DFT results

1. bare W(110), (cyclopentadienyl)tris(dimethylamido)hafnium adsorbed on a full inhibitor layer of 1-octanethiol (bound by OctSH → C8H17S* + ½ H2; 6.1 per nm²), 1.48 nm² cell: rev-vdW-DF2//r2SCAN+rVV10 (remark: not checked against measurements) molecular adsorption energy (negative if bound) -0.44 eV
2. clean (0001) surface of ruthenium, reaction Hf(NMe2)4 → C8H23HfN4* + H* (by C-H scission; Hf(NMe2)4 = tetrakis(dimethylamido)hafnium) at a full inhibitor layer of 1,3-diisopropylimidazol-2-ylidene (bound by IiPr → C9H15N2* + ½ H2; 1.9 per nm²), A = 1.57 nm² per cell: optB88-vdW//r2SCAN+rVV10 (remark: not checked against measurements) transition-state energy (relative to the separated reactants) 0.62 eV, activation barrier (from the adsorbed state) 1.57 eV, shift of the transition-state energy by the inhibitor (inhibited less uninhibited surface, each at its best site) 3.35 eV
3. a-SiO2 with a surface OH coverage of 4.1 per nm², reaction O-H* + MoCl5 → O-MoCl4* + HCl at a full inhibitor layer of benzoic acid (bound by PhCOOH + OH* → C7H5O2* + H2O; 3.4 per nm²), less one molecule per cell,, A = 1.45 nm² per cell: rev-vdW-DF2//r2SCAN+rVV10 (remark: not checked against measurements; one patch of a glass that a learned potential made; the slab has a lower form) transition-state energy (relative to the separated reactants) 0.50 eV, activation barrier (from the adsorbed state) 1.67 eV, shift of the transition-state energy by the inhibitor (inhibited less uninhibited surface, each at its best site) 0.81 eV, reaction energy (from the separated reactants to the adsorbed products) 0.20 eV, reaction energy (from the separated reactants to the separated products) 0.22 eV
4. clean TiN(100), reaction Mo(CO)6 → Mo(CO)5* + CO* at a full inhibitor layer of methanesulfonic acid (bound by MeSO3H → CH3SO3* + ½ H2; 5.6 per nm²), less one molecule per cell,, lateral cell area 1.78 nm², under 10 Pa of gas: transition-state theory on rev-vdW-DF2//r2SCAN+rVV10 (remark: not checked against measurements; a surface atom is drawn up, over an unknown barrier; from a constrained structure, not a true saddle; its electronic state is in doubt; the final products' energy is unknown; with estimated vibrations) log10 of the net rate per site in s⁻¹, ignoring competing reactions (150 °C) -48.5, log10 of the net rate per site in s⁻¹, ignoring competing reactions (250 °C) -39.6, log10 of the net rate per site in s⁻¹, ignoring competing reactions (350 °C) -33.6
5. amorphous HfO2 with 6.7 OH per nm², reaction O-H* + Hf(NMe2)4 → O-Hf(NMe2)3* + HNMe2 (Hf(NMe2)4 = tetrakis(dimethylamido)hafnium) at a full inhibitor layer of butyltrihydroxysilane (bound by Si(nBu)(OH)3 + OH* → SiC4H11O3* + H2O; 4.2 per nm²), less one molecule per cell,, 1.19 nm² cell, gas at 10 Pa: transition-state theory on HSE06-D3(BJ)//r2SCAN+rVV10 (remark: not checked against measurements; one patch of a glass that a learned potential made; the inhibitors move aside, over an unknown barrier; the reference layer relaxed to a lower form; with estimated vibrations) log10 of the net rate per site in s⁻¹, ignoring competing reactions (150 °C) -32.9, log10 of the net rate per site in s⁻¹, ignoring competing reactions (250 °C) -27.7, log10 of the net rate per site in s⁻¹, ignoring competing reactions (350 °C) -24.1
6. clean (111) surface of copper, reaction Ru(EtCp)2 → Ru(EtCp)* + EtCp* (Ru(EtCp)2 = bis(ethylcyclopentadienyl)ruthenium) at a full inhibitor layer of butylphosphonic acid (bound by BuPO3H2 → PC4H10O3* + ½ H2; 5.4 per nm²), less one molecule per cell,, lateral cell area 1.48 nm², under 10 Pa of gas: transition-state theory on r2SCAN+rVV10 (remark: not checked against measurements; a surface atom is drawn up, over an unknown barrier; from a constrained structure, not a true saddle; the inhibitors move aside, over an unknown barrier; the reference layer relaxed to a lower form; with estimated vibrations) log10 of the rate constant of the reaction from the adsorbed state in s⁻¹ (250 °C) -26.5
7. amorphous MoO3 with 4.1 OH per nm² (a model of molybdenum's native oxide), reaction Ru(cymene)(chd) → Ru(cymene)* + chd (Ru(cymene)(chd) = (1,3-cyclohexadiene)(p-cymene)ruthenium), 1.46 nm² cell: optB88-vdW//r2SCAN+rVV10 (remark: r2SCAN+rVV10 missed its lab check on barriers; a lower path may exist; from a constrained structure, not a true saddle; its electronic state is in doubt; one patch of a glass that a learned potential made) activation barrier (from the adsorbed state) 1.45 eV, transition-state energy (relative to the separated reactants) -0.68 eV
8. clean (110) surface of molybdenum, reaction C4H10O3P* → C4H10O2P* + O* at a full inhibitor layer of butylphosphonic acid (bound by BuPO3H2 → PC4H10O3* + ½ H2; 5.9 per nm²), A = 1.54 nm² per cell: transition-state theory on optB88-vdW//r2SCAN+rVV10 (remark: r2SCAN+rVV10 missed its lab check on layers' densities and losses; a structure isn't fully relaxed; faster ways of decomposing weren't searched; other bonds change too; the product can fall back, so it assumes a further step that takes 1 s; the products may lie far above their lowest places; with estimated vibrations) log10 of the net rate per site in s⁻¹, ignoring competing reactions (250 °C) -0.8, log10 of the net rate per site in s⁻¹, ignoring competing reactions (350 °C) -0.6, log10 of the net rate per site in s⁻¹, ignoring competing reactions (450 °C) -0.5
9. wurtzite CoO(0001) with 5.7 bridging OH per nm² (a model of native cobalt oxide), reaction HfCl4 → HfCl3* + Cl* at a full inhibitor layer of (dimethylamino)trimethylsilane (bound by SiMe3(NMe2) + H* → SiC3H9* + C2H7N; 2.8 per nm²), lateral cell area 1.40 nm², under 10 Pa of gas: transition-state theory on r2SCAN+rVV10 (remark: not checked against measurements; a product has no bond to the surface, and might desorb; a surface atom is drawn up, over an unknown barrier; the product can fall back, so it assumes a further step that takes 1 s; with estimated vibrations) log10 of the net rate per site in s⁻¹, ignoring competing reactions (150 °C) -14.7, log10 of the net rate per site in s⁻¹, ignoring competing reactions (250 °C) -12.1, log10 of the net rate per site in s⁻¹, ignoring competing reactions (350 °C) -11.2